Simulation summary

According to MACE-MPA-0 (machine-learned potential), Al₈Au₃CuCa (space group C2/m) (remark: doubtful: the cell and its end members may not have kept one structure) has a ΔH_mix relative to CaCu₄Al₈ (I4/mmm) and CaAu₄Al₈ (I4/mmm) of -6.212 meV/atom.